Simulation summary

HSE06+D3 gives Br$_2$ICl (C2/m) ((001) plane strained biaxially by -3%) a computed smallest direct gap of 2.255 eV, an energy relative to the unstrained cell of 3.052 meV/atom and a mean in-plane stress, positive in tension of -0.443 GPa.

HSE predicts that AlB$_7$N$_8$ (P3m1) (biaxially strained by +1% in the (0001) plane, cell otherwise fixed) has a computed smallest direct gap of 6.401 eV.

HSE12+SOC predicts that Ga$_3$In$_4$P$_2$As$_5$ (R3m) has a computed smallest direct gap of 0.574 eV.

GGA-PBEsol gives ordered Sn$_{0.25}$Si$_{0.75}$O$_2$ (Pmmm) a computed smallest direct gap of 3.038 eV.

HSEsol gives MgCdHgSe3 (Cm) a computed smallest direct gap of 1.406 eV.

rSCAN gives AuKSi$_2$ (P4/mmm) a computed smallest direct gap of 0.531 eV.

HSE predicts that Y$_2$O$_2$Se (P-3m1) has a computed smallest direct gap of 3.402 eV.

LDA predicts that Be$_3$Ba$_3$AsP$_2$H$_3$ (R3) has a computed smallest direct gap of 1.955 eV.

HSE06+D3 predicts that bcc SF$_6$ (Im-3m) (pressurized to 2 GPa) has a computed smallest direct gap of 9.374 eV.

DSH gives LaCaCsCl$_6$ (P312) (at the lattice parameters of CsCaLaBr$_6$) a computed smallest direct gap of 9.275 eV.

In experiments on SiC (3C, F-43m) at ambient pressure, the smallest direct gap is 6.0 eV (298 K). r2SCAN0 gives 4H-SiC (pressurized to 5 GPa) a computed smallest direct gap of 5.427 eV.

HSE gives Sn$_2$CdPbSe$_4$ (C2/m) (biaxially strained by +3% in the (010) plane, cell otherwise fixed) a computed smallest direct gap of 1.233 eV, an energy relative to the unstrained cell of 13.38 meV/atom and a mean in-plane stress, positive in tension of 2.237 GPa.

HSE predicts that CaSiO$_3$ (P2$_1$2$_1$2$_1$) has a computed smallest direct gap of 6.763 eV.

r²SCAN gives BeHgZn₂Te₄ (P4̄m2, no. 115) a computed smallest direct gap of 1.290 eV.

HSE predicts that ZnCd$_4$S$_3$Se$_2$ (Imm2) has a computed smallest direct gap of 1.741 eV.

HSE12 predicts that Au$_2$CdGeS$_2$Se$_2$ (C2) has a computed smallest direct gap of 2.307 eV.

RS-DDH gives InZnRbBr$_6$ (P312) a computed smallest direct gap of 5.167 eV.

GGA-PBEsol gives Ga$_5$P$_2$AsSb$_2$ (I-4m2) a computed smallest direct gap of 0.270 eV.

HSE predicts that CaLiN (Pnma) has a computed smallest direct gap of 2.366 eV.

HSE predicts that KClF6 (R-3) (+0.75% uniaxial strain along [11-20]) has a computed smallest direct gap of 4.473 eV.

r²SCAN predicts that Al$_5$InAs$_3$P$_3$ (P3m1) (biaxially strained by -3% in the (0001) plane, cell otherwise fixed) has a computed smallest direct gap of 1.833 eV.

HSE predicts that Ga$_2$In$_5$N$_7$ (R3m) has a computed smallest direct gap of 0.785 eV.

vdW-DF2 gives ScYO$_2$H$_2$ (P-4m2) a computed smallest direct gap of 3.308 eV.

DD-RSH-CAM predicts that TaK$_2$SCl$_5$ (I4mm) (at the lattice parameters of Rb$_2$TaSCl$_5$) has a computed smallest direct gap of 5.020 eV.